Computed values

r²SCAN run on AlOs in Pm-3m, cubic, Zr solute, element-rich limits at μ_i = μ_i(pure element) or where a vacancy formation energy reaches zero, other compounds neglected (remark: this method missed its lab check; this route is in doubt) finished: Q (V_Os mechanism, equilibrium, Os-rich, from the most stable site) = 5.41 eV, equilibrium activation energy Q for diffusion via Al vacancies in the Os-rich limit, measured from its lowest-energy site = 6.16 eV, equilibrium activation energy Q for diffusion via Os vacancies in the Al-rich limit, measured from its lowest-energy site = 3.33 eV, Q (V_Al mechanism, equilibrium, Al-rich, from the most stable site) = 7.63 eV